Computed values

At the DFT (PBEsol) level, α-GeTe (R3m) (+1.6% biaxial strain in the (11-20) plane) shows a lattice strain Δd/d0 of the (11-20) planes of -0.712 %.
According to PBE+D3(BJ), BiIr2NbS8 (bismuth iridium niobium sulfide) (No. 31) (+2% biaxial strain in the (001) plane) has an E_strained − E_unstrained of 9.051 meV per atom and an average in-plane stress (tensile positive) of 3.392 GPa.